DFT results

- CaNpS₃ in Pnma, No. 62: r²SCAN 6d-projected electron count per Np site in the occupied bands 2.3, 5f-projected electron count per Np site in the occupied bands 3.9, occupied Np 5f band centre relative to the VBM -0.85 eV, 3p-projected electron count per S site in the occupied bands 4.7, occupied S 3p band centre relative to the VBM -2.12 eV
- Zr2Al3C4 in P63/mmc: r²SCAN unscreened Drude plasma frequency ħω_p 3.80 eV, lowest principal unscreened plasma frequency 0.71 eV, position of the lowest plasmon resonance 1.30 eV, interband transition threshold 1.42 eV, width Δ(ħω) of the transparency band above the plasmon 0.13 eV, solar energy absorption of an opaque layer 59 %
- LiSr2NTe in P4/mmm: HSE calculated minimum direct band gap 0.96 eV, calculated E_gap with SO coupling 0.92 eV, calculated minimum vertical band gap in the presence of SOC 0.92 eV
- ordered BaAu₂In₀.₅Ga₁.₅ in P-4m2, No. 115: r²SCAN volume per atom 23.7 Å³ per atom